Computed values

[RPBE] symmetric [1-10] tilt boundary Σ19 (116) with Ta solute in its core in body-centred cubic Mo, 1.63 solute atoms per nm² (remark: the same calculation in r2SCAN missed its lab check): segregation energy from its most stable site in bulk Mo (negative if bound) (most stable site) = -0.20 eV